Calculated properties

compound & symmetry & theory & remark & result \\
\hline
orthorhombic BiZr$_3$N & Cmcm, orthorhombic & optB88-vdW & doubtful: it includes the strain energy of another functional's geometry & formation energy -1.05 eV atom⁻¹ \\
Pb$_{3}$Sn & Fm-3m & PBE & - & crystallographic density D$_{x}$ 9.842 g/cm^3; mean NN distance 3.436 Å; cell parameter a 7.935 Å; average distance from the Sn site to its 8 nearest neighbors 3.436 Å \\